First-principles data

r2SCAN ΔSCF on r2SCAN+rVV10 geometries gives an N atom (in CH5InN; bonded to 2 H and In; accepting an H bond from O) of the adsorbed product of the step O-InMe2* + NH3 → O-InMe(NH2)* + CH4 (earlier: InMe3 binds at O-H and loses Me as CH4) on α-cristobalite SiO2(101) slab with single (Q3) silanols at a coverage of 4.9 nm⁻² (coverage = 0.61/nm2) (remark: not checked against measurements; the product may have lower forms) a shift in N 1s core ionisation energy relative to nitrogen attached to 3 H in NH3 gas of -1.18 eV, a N 1s BE shift, initial-state part (reference: N bonded to 3 H in gas-phase NH3) of 1.11 eV and a screening term in ΔEB(N 1s) relative to N bound to 3 H in NH3(g) of -2.29 eV.
PBEsol on HSE06 geometries predicts that a pair made of a N monovacancy and an In substitutional on Ga in GaN (charge +2, spin 1/2, about Cs symmetry, nucleus: Ga with 3 N at 1.88 to 1.89 Å, 3.32 Å from the atom with the most spin, mean of 2 alike) has a ⁶⁹Ga quadrupole coupling constant of 86.1 MHz and an integrated spin magnetization in the atom's Voronoi volume of 0.108 electrons.
HISS gives an N vacancy near the interface of SiO2 on Si3N4 (model 2) (4.9 Å into the amorphous Si3N4 from interface 2, at a site bonded to 3 Si) (remark: one site in one model; shallow levels aren't counted; its rebonding leaves an atom further out short of a bond) a stable charge state at the a-Si3N4 VBM of 3 e and a stable charge q with the Fermi energy at the amorphous Si3N4 conduction-band edge of -3 e.
r2SCAN meta-GGA predicts that a pair made of an As monovacancy and a Si substitutional on Ga in CuAu-type As2GaIn (In and Ga in alternate (001) planes (the real alloy is mostly random), charge 0, Cs symmetry, local vibrational mode: the 2nd highest of 3) has a harmonic wavenumber of 292 1/cm, an ω_harm (64-site cell, 1 k-point) of 293 1/cm and a wavenumber ν̃ in the harmonic approximation (Si-30 replacing Si-28 on the defect's Si site) of 286 1/cm.
optB88-vdW//rev-vdW-DF2 predicts that CH3O/Rh(100) (lateral cell area: 1.16 nm²) has a mean formation energy per adsorbate at 8.6 per nm², referenced to CH4(g), H2O(g) and H2(g) of 0.82 eV and a mean formation energy per adsorbate at 10.3 per nm², referenced to CH4(g), H2O(g) and H2(g) of 1.07 eV.
PBEsol on HSE06 geometries predicts that a C vacancy (charge +2; 6.4 Å into the 4H-SiC from the interface at the Si face (0001) of 4H-SiC; nearest its centre are Si at 2.0 Å, Si at 2.0 Å and Si at 2.0 Å) in a stack of SiO2/4H-SiC structure with polar interfaces (remark: atoms' shifts narrowly missed their lab check; one small model of the interface) has a defect-induced Si 2p core-level binding energy shift (initial-state approximation, mean of 3 atoms at 2.0 Å from the defect centre) of 1.35 eV, an initial-state Si 2p XPS shift produced by the defect at a single atomic site 2.1 Å from its center of 1.42 eV, a defect-induced C 1s core-level binding energy shift (initial-state approximation, mean of 2 atoms at 3.0 Å from the defect centre) of 0.99 eV, a defect-induced C 1s core-level binding energy shift (initial-state approximation, mean of 10 atoms at 3.1 Å from the defect centre) of 0.99 eV and an initial-state Si 2p XPS shift produced by the defect at a single atomic site 3.2 Å from its center of 0.84 eV.
r2SCAN meta-GGA gives a pair made of H in an interstitial position and a Na substitutional on Ca in cubic CaF2 (Fm-3m) (energetically preferred configuration in each charge state) (remark: the supercell may bias an open shell's anisotropy; not checked against measurements) a lowest principal value of the defect elastic dipole, q = +1, Fermi energy at the valence-band maximum (expansion positive) of -2.4 eV, an elastic dipole tensor, middle principal component, q = +1, EF at VBM, positive if the defect expands the lattice of 4.5 eV and a maximum eigenvalue of the elastic dipole tensor Pij for q = +1 and EF = E_VBM (positive = expansive) of 8.3 eV.
harmonic transition-state theory on RPBE//rev-vdW-DF2 gives the reaction Cu(dmap)2* → Cu(CH3N(CH3)CH2C(CH3)O)(dmap)* + H* on Al-terminated θ-CuAl2(001) precovered with 16.4 H per nm² (1.83 nm² cell, dmap: 1-dimethylamino-2-propoxide) (remark: the saddle has no imaginary mode on a rigid slab; the surface itself rearranges; the layer rearranges into a higher form than its reference, and a lower one may exist; may include a further rebuilding of the surface; may be too fast, as any rise to the separated fragments isn't counted) a log10(reaction probability per collision from the gas) at 300 °C, site blocking by the layer ignored of -20.2.
LC-ωPBE-D3(BJ)/SMD//B3LYP-D4 gives the aqueous cleavage of the Ge-Si bond of GeH2(SiH3)-SiH3 (a cluster model of SiGe) by water (no further explicit waters, etchant at 1 mol/L, direct path with no adduct) (remark: this method missed its lab check; the change with temperature is unreliable; ωB97M-V's barriers for Ge and SiGe are far above those from measured etch rates) a log10 of the Eyring rate constant per bond (s⁻¹) in pure water at 80 °C of -22.2 and a log10 of the Eyring rate constant per bond (s⁻¹) in pure water at 160 °C of -16.4.
optB86b-vdW on r2SCAN geometries gives Sb diffusing by the vacancy mechanism in cubic CHf (Fm-3m) (substitutional on the C site, paired with V_C) (remark: not checked against measurements; activation energies built on it missed their lab check) a migration energy for three-dimensional diffusion of 3.90 eV and an E_saddle,max (solute hops) − E_min (solute–vacancy pair) of 3.35 eV.
HSE06 ΔSCF on r2SCAN geometries gives a pair made of a Ti substitutional on Zr and a C substitutional on O in monoclinic O2Zr (charge -2, on the O site with 4 Zr at 2.15 to 2.27 Å, atom: O with 2 Zr at 2.01 to 2.09 Å and 1 Ti at 2.30 Å, 2.3 Å from the defect) (remark: such values missed their lab check) an O 1s XPS chemical shift vs. the equivalent site in the defect-free crystal of -0.91 eV and an O 1s core-level binding energy shift relative to the average over O sites in the perfect crystal of -1.16 eV.
HSE06 hybrid DFT gives a pair made of a Ti substitutional on Al and an O substitutional on N in AlN (charge +1, spin 1/2, about Cs symmetry, nucleus: Al with 4 N at 1.88 to 1.89 Å, 3.23 Å from the atom with the most spin) (remark: the isotropic part lacks core polarization) a ²⁷Al isotropic hyperfine coupling constant of 18.7 MHz and a ²⁷Al anisotropic hyperfine constant b (A∥ = a + 2b) of 1.39 MHz.